DFT results

## Ge₃N₄ (I4̄3d)
r²SCAN results
Ge–N nearest-neighbor distance: 1.85 Å

## NaTl₂NpCl₆ (C2/m)
r2SCAN+U results
Np–Cl nearest-neighbor distance: 2.74 Å
Na–Cl nearest-neighbor distance: 2.76 Å
Tl–Cl nearest-neighbor distance: 3.23 Å

## KZnAuTe₂ (Cmme)
r2SCAN+rVV10 results
Au–Te nearest-neighbor distance: 2.60 Å
Zn–Te nearest-neighbor distance: 2.68 Å
K–Te nearest-neighbor distance: 3.68 Å

## Hf₄Ni₂SbAs (Pm)
r²SCAN results
Ni–As nearest-neighbor distance: 2.43 Å
Ni–Sb nearest-neighbor distance: 2.52 Å
Hf–Ni nearest-neighbor distance: 2.58 Å

## Nb₂PtN (Cmcm)
r²SCAN results
Nb–N nearest-neighbor distance: 2.18 Å
Nb–Pt nearest-neighbor distance: 2.70 Å

## Ni₈N (Fm3̄m)
r²SCAN results
Ni–N nearest-neighbor distance: 1.84 Å
closest Ni–Ni contact distance: 2.45 Å

## Ti2Ru3Sn (P4/mmm)
r²SCAN results
Ti–Ru nearest-neighbor distance: 2.65 Å
Ru–Sn nearest-neighbor distance: 2.75 Å

## Ce₂NiB₁₀ (Pbam)
r²SCAN results
closest B–B contact distance: 1.66 Å
Ni–B nearest-neighbor distance: 2.09 Å
Ce–B nearest-neighbor distance: 2.87 Å

## BaIn₃Sn (Imm2)
r²SCAN results
In–Sn nearest-neighbor distance: 2.85 Å
closest In–In contact distance: 2.94 Å
Ba–In nearest-neighbor distance: 3.78 Å

## TiTaWAl (P4mm)
r²SCAN results
Ti–W nearest-neighbor distance: 2.74 Å
Ta–W nearest-neighbor distance: 2.75 Å
Ti–Al nearest-neighbor distance: 2.79 Å

## ScPdPtAg (Pmmm)
r²SCAN results
Pd–Ag nearest-neighbor distance: 2.79 Å
Sc–Pt nearest-neighbor distance: 2.79 Å

## Cr₃FeCo₄ (I4/mmm)
r²SCAN results
closest Co–Co contact distance: 2.48 Å
Cr–Fe nearest-neighbor distance: 2.48 Å
closest Cr–Cr contact distance: 2.49 Å

## Mn₃PaSe₆ (R3)
r²SCAN results
Mn–Se nearest-neighbor distance: 2.61 Å
Pa–Se nearest-neighbor distance: 2.78 Å

## NaGdOSe (I4̄m2)
r²SCAN results
Gd–O nearest-neighbor distance: 2.29 Å
Na–Se nearest-neighbor distance: 2.96 Å

## NiPtSn (P21/m)
r²SCAN results
Ni–Sn nearest-neighbor distance: 2.57 Å
Pt–Sn nearest-neighbor distance: 2.67 Å

## Mg₅TiZn₆ (Cmmm)
r²SCAN results
Ti–Zn nearest-neighbor distance: 2.72 Å
Mg–Zn nearest-neighbor distance: 2.75 Å